Calculated properties

compound  case  functional  remark  result
hexafluorobutadiene adsorbed on amorphous Al2O3 with 7.2 F per nm²  coverage 0.90 per nm², intact  HSE06-D3//r2SCAN+rVV10  not checked against measurements; one small patch, and a learned potential made the glass; the surface is metastable, as it has a lower form  adsorption energy (negative if bound) -0.77 eV
Si(111), with one H on each top Si atom  etch step I(g) → I (on the site's own Ge), with the surface's Ge-I parted (the first reaction of I• near the Ge-Si back bond of (*Si)GeI3), 1.15 nm² cell  transition-state theory on rev-vdW-DF2//r2SCAN+rVV10  r2SCAN+rVV10 missed its lab check on barriers; a barrierless path may exist; another bond may react more easily; semilocal DFT tends to lower or remove radicals' barriers  log10 of the rate constant of crossing the barrier in s⁻¹ (from the adsorbed state, 25 °C) 2.6; log10 of the rate constant of crossing the barrier in s⁻¹ (from the adsorbed state, 250 °C) 6.9; log10 of the rate constant of crossing the barrier in s⁻¹ (from the adsorbed state, 600 °C) 9.2
reaction Al(acac)(CH3)* → Al(CH3)* + acac* on Rh(111)  acac: acetylacetonate  RPBE//rev-vdW-DF2  -  activation barrier from the adsorbed reactant 1.20 eV
entrance-channel complex for gas-phase formation of SiH<sub>2</sub>BrSiBr<sub>3</sub> from SiBr<sub>4</sub> and SiH<sub>2</sub> by insertion  singlet state  PBE0-D3(BJ)//ωB97X-D3(BJ)  not checked against measurements  enthalpy at 298 K relative to the separated reactants -42.8 kJ/mol
dissociative electron attachment to gas-phase Ti(SiH<sub>3</sub>)Cl<sub>3</sub> forming SiH<sub>3</sub>⁻ and TiCl<sub>3</sub>  -  ωB97M-V//ωB97X-D3(BJ)  not checked against measurements  thermochemical threshold energy at 0 K 0.15 eV
Sb_S in free-standing monolayer 1T-HfS<sub>2</sub>  -  r2SCAN+rVV10  such values missed their lab check  transition level above valence band (0/-1) 1.13 eV; transition level below conduction band (0/-1) 0.50 eV; transition level relative to the vacuum level (0/-1) -5.58 eV
reaction Ru(chd)* + O* → Ru* + cyclo[CH(O)CH2CH2CHCHCH]* on Ru(10-11)  chd: 1,3-cyclohexadiene  harmonic transition-state theory on r2SCAN+rVV10//rev-vdW-DF2  the same calculation in rev-vdW-DF2 missed its lab check on barriers; the saddle is only one stage's, and another may be higher; DFT didn't follow the whole path  log10 of the forward rate constant in s⁻¹ (200 °C, per site at unit coverages) -9.4; log10 of the forward rate constant in s⁻¹ (300 °C, per site at unit coverages) -5.6; log10 of the forward rate constant in s⁻¹ (400 °C, per site at unit coverages) -2.9; log10 of the backward rate constant in s⁻¹ (300 °C, per site at unit coverages) 2.8
the aqueous cleavage of the Si-C bond of Si(OH)3-CH2SiH3 (a cluster model of SiC or SiCO) by H3PO4  3 further explicit waters, etchant at 1 mol/L, dissociative path  LC-ωPBE-D3(BJ)/SMD//B3LYP-D4  this method missed its lab check  Gibbs energy of the reactant complex relative to the separated reactants (25 °C) 26.2 kJ/mol; Gibbs energy of the first intermediate relative to the separated reactants (with the bond whole, 25 °C) 148.3 kJ/mol; Gibbs energy of the second intermediate relative to the separated reactants (with the bond broken and nothing in its place, 25 °C) 132.3 kJ/mol; Gibbs energy of the third intermediate relative to the separated reactants (with the bond broken and nothing in its place, 25 °C) 129.6 kJ/mol; Gibbs energy of the fourth transition state relative to the separated reactants (Si-O forms, 25 °C) 139.8 kJ/mol; Gibbs energy of the product complex relative to the separated reactants (25 °C) -57.2 kJ/mol